HSEsol gives tetragonal LiBaInP2 (lithium barium indium phosphide) (#119) a formation energy of -0.9 eV/atom.

the RPA on the bulk modulus (on r2SCAN's orbitals) predicts that tetragonal AlTaO4 (aluminum tantalate) (#109) has a bulk modulus by the RPA of 236 GPa.